Computed values

MgHf3Pd4 (space group P4/mmm, tetragonal) by r2SCAN -> Pd quadrupolar coupling constant C_Q (absolute value) 3.02 MHz, highest Pd NQR frequency 0.842 MHz
CuScTe2 (space group R3m, rhombohedral) by r²SCAN+rVV10 -> electron effective mass 0.62 m0
Y3Ni3Ge (space group C2/m, monoclinic) by r2SCAN -> unscreened Drude plasma frequency ħω_p 2.87 eV, lowest bare plasma energy over all polarisations 1.89 eV, energy of the lowest plasmon mode 14.23 eV, negative of the ratio of the real to the imaginary part of the permittivity at 633 nm 0.28, solar absorptance α_s (opaque) 41 %, T_vis of a 10 nm film 28 %
NaLiCeF6 (space group P-31c, trigonal) by r²SCAN shifted to the HSE06 gap -> refractive index at 589 nm (E ⊥ c) 1.55, index of refraction along c at a wavelength of 589 nm 1.48